First-principles data

compound	system	theory	remark	¹¹⁵In quadrupolar coupling constant C_Q [MHz]
low-density a-InGaZnO$_4$ (ρ = 5.53 g/cm³)	In atom (bonded to 5 O; 2.94 Å from the defect) at interstitial H (charge -1; as H on metal; nearest metals In at 1.7 Å, Ga at 2.9 Å, In at 2.9 Å, Ga at 3.4 Å and Ga at 3.5 Å)	LAK on r2SCAN geometries	such values missed their lab check, which had only other elements; a learned potential made the glass; usually not the lowest form at this charge; includes a lasting rearrangement of the glass	-190
amorphous In-Ga-Zn-O (In:Ga:Zn = 1:1:2)	In atom (bonded to 6 O at 2.06 to 2.49 Å), non-defective cell, melt-quench realization 2	LAK on r2SCAN geometries	such values missed their lab check, which had only other elements; a learned potential made the glass	387
amorphous In-Ga-Zn-O (In:Ga:Zn = 1:1:4)	In atom (bonded to 6 O at 2.12 to 2.57 Å), non-defective cell, melt-quench realization 4	r2SCAN with semicore states	such values missed their lab check, which had only other elements; a learned potential made the glass	262
amorphous In-Ga-Zn-O (In:Ga:Zn = 2:1:1)	In atom (bonded to 4 O at 1.99 to 2.09 Å), non-defective cell, melt-quench realization 5	r2SCAN with semicore states	such values missed their lab check, which had only other elements; a learned potential made the glass	-228